ZrTi₄NbN₆ [P2/m, no. 10], neutral Nb_Ti defect (site 1 of 2), 24-atom simulation cell, with respect to the elemental phases by MS1 (remark: doubtful: it includes the strain energy of another functional's geometry) -> E_f 1.45 eV